First-principles data

Compound; Space group; System; Method; Result
Fe3B2; P4/mbm; -; PBEsol; "lattice constant a 5.428 Å; lattice constant c 2.837 Å; density 7.516 g/cm³; mean distance to the nearest neighbour 2.028 Å; shortest distance between two atoms 1.853 Å"
ZrSe3; P21/m; Cu substituting for Zr, 1 in 8; r2SCAN+rVV10; "lattice constant a 5.454 Å; lattice constant b 3.756 Å; lattice constant c 9.510 Å; mean distance from the doped site to its 8 nearest neighbours 2.855 Å; change in volume per atom 0.194 %"